formula & system & theory & remark & ¹⁷O C_Q [MHz] \\
\hline
InGaZnO₄ (amorphous) & O atom (bonded to 2 In and 1 Ga at 1.83 to 2.06 Å), pristine, quenched model 5 & r2SCAN with semicore states & such values missed their lab check; a learned potential made the glass & 5.39 \\